Computed values

## HfGe2Si3N8 (space group #12), gallium on the silicon site (6-fold site), 1 in 6
DFT-HSE06 results
calculated maximum bandgap in the neighbourhood of the Fermi energy: 2.149 eV
calculated gap between the highest occupied and lowest unoccupied levels: 0.000 eV
net spin magnetisation per cell: 1 Bohr magnetons
maximum local spin moment: 0.190 Bohr magnetons

## CaMgTe2Mo2O12 (space group #81)
rev-vdW-DF2 results
E_onset (α = 10 μm⁻¹): 3.131 eV
R at 589 nm: 18.03 %
RI at 589 nm: 2.476
k (589 nm): 0.000
RI at 193 nm: 2.400
k (193 nm): 1.337

## WMn2Ga (space group #225), neutral gallium vacancy, 32-atom cell, from the pure elements
PET-OMat-S (machine-learned potential) results
E_f: 3.15 eV

## V4C3 (space group R-3m), (11-20) surface, 7.2 Å film
DFT-PBEsol results
electron work function: 3.96 eV

## Ca6SeTeS4 (space group C2)
PET-OMat-S (machine-learned potential) results
VRH shear modulus G: 33.80 GPa
E_VRH: 82.87 GPa
highest phonon frequency at q = 0 for the cell used in the calculation: 260.5 cm^-1
mixing enthalpy with respect to C2/m Ca6SeTe5 and C2/m Ca6SeS5: 29.64 meV atom⁻¹
ν_VRH: 0.226
polycrystalline P-wave velocity: 5.520 km/s

## RhPtPdSn (space group Pmmm), neutral Pt-on-Rh antisite, 32-atom cell, from the pure elements
DFT-HSE06 results
remark: doubtful: it includes the strain energy of another functional's geometry
E_f: -0.36 eV

## CuF3 (space group Im-3)
PBEsol+DMFT results
maximum PM-phase persistent d-shell moment: 1.781 Bohr magnetons
largest instantaneous d-shell moment m_inst: 1.832 Bohr magnetons

## InGaGe2Te6 (space group #149)
SCAN+rVV10 results
mixing enthalpy with respect to P-31m InGeTe3 and P-31m GaGeTe3: 1.783 meV atom⁻¹

## La4SnSbSe2 (space group #10), neutral antimony-on-selenium antisite (site 2 of 2), 32-atom cell, from the pure elements
DFT-PBEsol results
remark: doubtful
E_f: 1.64 eV

## Ti2Fe2Rh2GaAl (space group #115), neutral titanium-on-iron antisite, 32-atom cell, from the pure elements
MACE-MPA-0 (machine-learned potential) results
E_f: 0.79 eV

## Pt7Cu (space group #225), nickel on the platinum site (next to 12 Pt), 1 in 28
DFT-r2SCAN results
ΔE_sub: -0.06 eV

## CuIn3 (space group #11), (1 1 0) surface plane, 7.1 Å film
r²SCAN+D4 results
electron work function: 4.02 eV

## Mg2Pt3Pd8 (space group #2), neutral magnesium vacancy, 26-atom cell
MGGAC results
electronic density of states near the Fermi level (within about 0.4 eV): 1.112 states/eV per atom

## Sr2Ni3 (space group #164)
r²SCAN+rVV10 results
volume per atom: 24.6 Å^3/atom

## Ti2Ru3RhAl2 (space group Pmm2)
OFR2 results
electronic density of states near the Fermi level (within about 0.4 eV): 0.364 states/eV per atom

## Ta3Mo2 (space group R-3m), neutral Mo vacancy, 35-atom cell
HSE03 results
electronic density of states near the Fermi level (within about 0.4 eV): 0.662 states/eV per atom

## ZnSnO3 (space group #167)
MACE-MPA-0 (machine-learned potential) results
VRH shear modulus G: 78.69 GPa
E_VRH: 204.0 GPa
stiffness matrix element C11: 315.6 GPa
stiffness matrix element C12: 148.1 GPa
stiffness matrix element C13: 105.8 GPa
stiffness matrix element C33: 204.0 GPa

## Pt2NiSi4 (space group #166), (10-11) surface plane, 9.7 Å film
mBEEF results
electron work function: 5.07 eV

## Na5HCl4 (space group #166)
HSEsol results
calculated Eg: 4.73 eV

## Pt2Co5Cu (space group #65)
DFT-PBEsol results
bulk elastic modulus: 234 GPa

## HfTa3Mn2Au18 (space group #107)
DFT-r2SCAN results
remark: doubtful
electronic density of states near the Fermi level (within about 0.4 eV): 0.746 states/eV per atom

## SrLaY2Co (space group #10)
DFT-r2SCAN results
cell length a: 5.346 angstrom
cell parameter along the b axis: 5.550 angstrom
lattice constant c: 5.551 angstrom

## RuFeAl2 (space group Fm-3m), Si substituting for Al, 1 in 16
DFT-r2SCAN results
remark: doubtful: the cells may differ in a second way, such as a distortion that only some of them made, so their differences needn't come from the stated change
cell length a: 5.880 angstrom
average nearest-neighbor distance at the 8-coordinate dopant site: 2.453 angstrom
volumetric strain based on volume per atom: 0.478 %

## La2Ni4AgGe3 (space group #21)
v2-sregTM results
electronic density of states near the Fermi level (within about 0.4 eV): 0.724 states/eV per atom

## BaPd3Ga2 (space group P6/mmm), Zn substituting for Pd, 1 in 18
WC results
remark: doubtful: it includes the strain energy of another functional's geometry
ΔE_sub: 1.38 eV

## Ta6Mo5Co (space group Immm), (001) surface, 6.7 Å film
WC results
remark: doubtful: it includes the strain energy of another functional's geometry
surface energy per unit area: 3.28 J m-2

## WMoS3Se (space group Pmc21), sheet, 1 layer
r²SCAN+D3(BJ)-ATM results
cleaving energy: 0.32 J m-2

## SrCuP (space group #187), (11-20) surface plane, 18.2 Å film
r²SCAN+SOC results
electron work function: 2.93 eV

## LiSbO3 (space group #167), (11-20) surface plane, 7.8 Å film
DFT-PBEsol results
calculated Eg: 1.10 eV

## Sc5Co (space group #12), (1 0 0) surface plane, 10.1 Å film
DFT-HSE06 results
remark: doubtful: it includes the strain energy of another functional's geometry
surface energy per unit area: 1.16 J m-2

## Na3InCl6 (space group P-31c), neutral Na vacancy (site 2 of 2), 40-atom cell, from the pure elements
r²SCAN+D3(BJ) results
E_f: 5.59 eV

## ZnMoF6, two-dimensional (2D) nanosheet
r²SCAN+rVV10 results
electron affinity (EA): 6.00 eV